Calculated properties

Formula & Functional & Remark & Elastic modulus (E) [GPa] & Average coordination number Z & Mean bond length ⟨d⟩ [angstrom] & per-atom formation energy [eV/atom] & Pressure [GPa] \\
\hline
a-SiC$_{19}$ (density 3.450 g/cm³) & r²SCAN+rVV10 & a learned potential made the glass & 842 & 3.96 & 1.571 & 0.595 & 19 \\